Calculated properties

1. monoclinic HfO$_2$, substitutional Y impurity at the Hf site adjacent to a substitutional Nb impurity at the Hf site, charge +1, spin 1/2, about C1 symmetry, nucleus: O with 3 Hf at 2.03 to 2.16 Å, 2.74 Å from the atom with the most spin: r2SCAN on HSE06 geometries (remark: in a test radical the isotropic part was over 25% off the all-electron value) isotropic hyperfine interaction with the oxygen-17 nucleus -14.1 MHz, axial component of the ¹⁷O hyperfine tensor, (A∥ − A$_{iso}$)/2 -13.6 MHz
2. alpha-Al2O3 in R-3c, interstitial Ni, charge +2, spin 1, about S6 symmetry, nucleus: O with 4 Al at 1.90 to 2.08 Å and 1 Ni at 1.97 Å, 1.97 Å from the atom with the most spin, mean of 6 alike: DD-PBE0 on HSE06 geometries isotropic hyperfine interaction with the oxygen-17 nucleus -20.8 MHz, axial component of the ¹⁷O hyperfine tensor, (A∥ − A$_{iso}$)/2 -6.38 MHz, ¹⁷O C$_Q$ 2.11 MHz, N↑ − N↓ in the atom's Voronoi cell 0.055 electrons